Q: What does HSE06-D3(BJ)//r²SCAN+rVV10 give for the etch step *Ta + *OH + HF(g) + HF(g) → *Ta-F + HF(g) + H2O(g) (HF turning OH into H2O, with a second HF as the proton's relay) on amorphous Ta2O5 with 4.7 OH per nm² (at a site with one Ta that starts bonded to O at 1.88, O at 1.89, O at 1.90, O at 1.91 and O at 2.05 Å, 1.27 nm² cell) (remark: not checked against measurements; one patch of a glass that a learned potential made; the surface is metastable, as it has a lower form)?
A: The co-adsorption energy of both molecules before reaction (negative if bound) is -1.35 eV, the reaction energy (from the separated reactants to the separated products) is -0.37 eV, the reaction energy (from the separated reactants to the separated products, at the best site found) is -0.52 eV, the reaction energy (from the separated reactants to the adsorbed products, before desorption) is -1.54 eV and the desorption energy of both gaseous products is 1.17 eV.

Q: What does HSE06 ΔSCF on r²SCAN+rVV10 geometries give for an F atom (in F2N; bonded to N; accepting an H bond from O; one of 2 alike) of reacted NF3 (split into F2N (on Ge) and F (on Si)) on OH/H-terminated Si0.5Ge0.5(100) (OH on Si and H on Ge of each dimer, alternating sides along the row) (coverage 0.82 × 10¹⁴ cm⁻²) (remark: one random arrangement of the alloy; other products may be lower; less sure, as electrons probably drifted into a level that the hole pulls down)?
A: The core-level F 1s binding energy (from the vacuum level of the adsorbate-free surface, calibrated to one measured line) is 690.32 eV.